Calculated properties

Trimethylaluminium adsorbed on a full inhibitor layer of (dimethylamino)trimethylsilane (bound by SiMe3(NMe2) + H* → SiC3H9* + C2H7N; 2.8 per nm²), less one molecule per cell, on amorphous SiO2 with 4.1 OH per nm² (1.45 nm² cell, gas at 10 Pa) was studied in transition-state theory on optB88-vdW//r2SCAN+rVV10 (remark: not checked against measurements; one patch of a glass that a learned potential made; the slab has a lower form; with estimated vibrations), where its log10 of the equilibrium fractional coverage by the intact molecule, ignoring reactions (250 °C) equals -5.7.